Simulation summary

MnMg4Se5 [I-4, #82]; r2SCAN+rVV10 and HSE06; elastic stiffness C11 69.5 GPa; elastic stiffness C12 40.2 GPa; elastic stiffness C13 45.6 GPa; elastic stiffness C33 64.0 GPa; elastic stiffness C44 24.3 GPa; elastic stiffness C66 18.9 GPa
orthorhombic Ta2Bi2SrO9 [Cmc21, #36]; r2SCAN; elastic stiffness C44 86.8 GPa; elastic stiffness C55 61.5 GPa; elastic stiffness C66 63.2 GPa
Pt4TiHf2Sb4 [I-42m, #121]; r2SCAN; elastic stiffness C11 185 GPa; elastic stiffness C12 103 GPa; elastic stiffness C13 100 GPa; elastic stiffness C33 189 GPa; elastic stiffness C44 59.9 GPa; elastic stiffness C66 66.6 GPa
InAg2BS4 [I-4, #82]; r2SCAN; elastic stiffness C11 96.5 GPa; elastic stiffness C12 63.2 GPa; elastic stiffness C13 65.0 GPa; elastic stiffness C33 89.8 GPa; elastic stiffness C44 16.0 GPa; elastic stiffness C66 27.7 GPa
HgMgSe2 [Pna21, #33]; r2SCAN+rVV10 and r2SCAN; elastic stiffness C44 12.2 GPa; elastic stiffness C55 12.0 GPa; elastic stiffness C66 13.2 GPa
AuAg5F8 [I-4, #82]; r2SCAN; elastic stiffness C11 62.7 GPa; elastic stiffness C12 45.8 GPa; elastic stiffness C13 37.8 GPa; elastic stiffness C33 67.2 GPa; elastic stiffness C44 7.6 GPa; elastic stiffness C66 13.6 GPa
TeSO4 [Cc, #9]; r2SCAN; elastic stiffness C46 -9.3 GPa
VInMg2N4 [Pmn21, #31]; r2SCAN; elastic stiffness C11 239 GPa; elastic stiffness C12 111 GPa; elastic stiffness C13 102 GPa; elastic stiffness C22 229 GPa; elastic stiffness C23 93.8 GPa; elastic stiffness C33 212 GPa
In4SnS8 [R3m]; r2SCAN; elastic stiffness C11 92.8 GPa; elastic stiffness C12 40.0 GPa; elastic stiffness C13 33.1 GPa; elastic stiffness C33 107 GPa; elastic stiffness C44 19.8 GPa; elastic stiffness C14 11.1 GPa
HgK6Se4 [P63mc, #186]; r2SCAN+rVV10 and r2SCAN; elastic stiffness C11 39.2 GPa; elastic stiffness C12 19.3 GPa; elastic stiffness C13 15.6 GPa; elastic stiffness C33 22.4 GPa; elastic stiffness C44 9.7 GPa
HoHSe [P-6m2, #187]; r2SCAN; elastic stiffness C11 188 GPa; elastic stiffness C12 52.1 GPa; elastic stiffness C13 36.9 GPa; elastic stiffness C33 198 GPa; elastic stiffness C44 69.6 GPa
Ca2VO3(AsO4) [Cm]; r2SCAN; elastic stiffness C11 155 GPa; elastic stiffness C12 52.7 GPa; elastic stiffness C13 66.4 GPa; elastic stiffness C22 109 GPa; elastic stiffness C23 73.7 GPa; elastic stiffness C33 119 GPa
Cd3SeS2 [Fdd2]; r2SCAN+rVV10 and r2SCAN; elastic stiffness C11 86.0 GPa; elastic stiffness C12 39.4 GPa; elastic stiffness C13 54.5 GPa; elastic stiffness C22 86.2 GPa; elastic stiffness C23 54.5 GPa; elastic stiffness C33 70.8 GPa
Mn2MgSi4O12 [C2, #5]; r2SCAN+U and HSE06; elastic stiffness C46 -11.0 GPa
InAgLa2S5 [Cmc21, #36]; r2SCAN; elastic stiffness C11 136 GPa; elastic stiffness C12 48.2 GPa; elastic stiffness C13 51.9 GPa; elastic stiffness C22 90.6 GPa; elastic stiffness C23 42.7 GPa; elastic stiffness C33 99.3 GPa
ScAgP2O7 [C2, #5]; r2SCAN; elastic stiffness C11 232 GPa; elastic stiffness C12 85.5 GPa; elastic stiffness C13 97.7 GPa; elastic stiffness C22 175 GPa; elastic stiffness C23 119 GPa; elastic stiffness C33 202 GPa
Ga3ScN4 [Cm, #8]; r2SCAN; elastic stiffness C11 289 GPa; elastic stiffness C12 110 GPa; elastic stiffness C13 128 GPa; elastic stiffness C22 313 GPa; elastic stiffness C23 118 GPa; elastic stiffness C33 291 GPa
YLa2B10O19 [C2, #5]; PBEsol; elastic stiffness C46 0.5 GPa
AgInSiSe4 [I-4]; r2SCAN+rVV10 and r2SCAN; elastic stiffness C11 55.1 GPa; elastic stiffness C12 28.5 GPa; elastic stiffness C13 31.4 GPa; elastic stiffness C33 51.9 GPa; elastic stiffness C44 25.7 GPa; elastic stiffness C66 28.3 GPa
ZnCdTe2 [Cm, #8]; r2SCAN+rVV10 and r2SCAN; elastic stiffness C11 80.2 GPa; elastic stiffness C12 27.5 GPa; elastic stiffness C13 34.1 GPa; elastic stiffness C22 74.9 GPa; elastic stiffness C23 37.1 GPa; elastic stiffness C33 72.5 GPa
C9H20Br5N [I-4]; r2SCAN+rVV10 and r2SCAN; elastic stiffness C16 0.7 GPa
Li6Rb5B11O22 [C2, #5]; r2SCAN; elastic stiffness C11 86.0 GPa; elastic stiffness C12 43.0 GPa; elastic stiffness C13 26.9 GPa; elastic stiffness C22 80.8 GPa; elastic stiffness C23 40.7 GPa; elastic stiffness C33 86.7 GPa
NaEuAsS4 [Ama2]; PBEsol+U; elastic stiffness C44 19.2 GPa; elastic stiffness C55 15.1 GPa; elastic stiffness C66 13.5 GPa
CdZnO2 [Cmc21]; r2SCAN; elastic stiffness C11 223 GPa; elastic stiffness C12 82.4 GPa; elastic stiffness C13 106 GPa; elastic stiffness C22 165 GPa; elastic stiffness C23 128 GPa; elastic stiffness C33 224 GPa